* monoclinic BaSbS$_3$ (P2$_1$/c): r2SCAN with independent particles and HSE06's gap, at 589 nm optical birefringence at λ = 589 nm (provided ħω is below the direct bandgap) 0.108, n at 589 nm (for ħω < direct E$_g$) 2.46
* orthorhombic lithium magnesium technetium nitride (LiMg$_2$TcN$_4$) (Pna2$_1$): r2SCAN with independent particles and HSE06's gap, at 589 nm optical birefringence at λ = 589 nm (provided ħω is below the direct bandgap) 0.041, n at 589 nm (for ħω < direct E$_g$) 2.57
* triclinic BaSrSbO$_4$ (P1): r2SCAN+rVV10 with independent particles and HSE06's gap, at 589 nm optical birefringence at λ = 589 nm (provided ħω is below the direct bandgap) 0.155, n at 589 nm (for ħω < direct E$_g$) 2.18
* orthorhombic LiMoO$_2$(AsO$_4$) (Pna2$_1$): r2SCAN with independent particles and HSE06's gap, at 589 nm optical birefringence at λ = 589 nm (provided ħω is below the direct bandgap) 0.126, n at 589 nm (for ħω < direct E$_g$) 1.92
* rhombohedral Ba$_2$HfSbO$_6$ (R3m): r2SCAN with independent particles and HSE06's gap, at 589 nm optical birefringence at λ = 589 nm (provided ħω is below the direct bandgap) 0.044, n at 589 nm (for ħω < direct E$_g$) 2.20
* AlSb (F-43m): r2SCAN+rVV10 with independent particles and HSE06's gap, at 589 nm optical birefringence at λ = 589 nm (provided ħω is below the direct bandgap) 0.000, n at 589 nm (for ħω < direct E$_g$) 3.69
* Cu2ZrCl6 (Cm): r2SCAN+rVV10 with independent particles and HSE06's gap, at 589 nm optical birefringence at λ = 589 nm (provided ħω is below the direct bandgap) 0.246, n at 589 nm (for ħω < direct E$_g$) 2.12
* monoclinic mercury tin fluoride (Hg$_3$SnF$_6$) (C2/m): r2SCAN with independent particles and HSE06's gap, at 589 nm optical birefringence at λ = 589 nm (provided ħω is below the direct bandgap) 0.981, n at 589 nm (for ħω < direct E$_g$) 2.21